Formula; Space group; Case; Functional; Calculated energy gap [eV]
KTlCl2(11-20) slab; R3m; slab thickness = 6.5 Å; HSE06; 4.71
La3Au4Sn2(010) slab; C2/m; slab thickness = 9.4 Å; HSE06; 0.00
V9Mo(110) slab; C2/m; slab thickness = 8.0 Å; r2SCAN-L; 0.00
CaGeO3 perovskite(001) slab; Pnma; slab thickness = 5.3 Å; r2SCAN; 3.06
BeNaAgSnSe4; I-4; -; N12-SX; 1.12
Ti2Ru3Sb2; R3m; (11-20) surface, 6.5 Å film; r2SCAN; 0.00
Mg2ZnO3(100) slab; Cmc21; slab thickness = 9.8 Å; HSEsol; 4.05
CsBH4; F-43m; -; HSE06; 6.92
PdF3; P321; -; HSE06; 0.00
Hf2NiAsP(10-10) slab; P63/mmc; slab thickness = 6.5 Å; r2SCAN+rVV10; 0.00
MgZn2S3(100) slab; Cmc21; slab thickness = 5.8 Å; HSE06; 4.22
La2Zr2O5Te2; I4/mmm; -; HISS; 2.23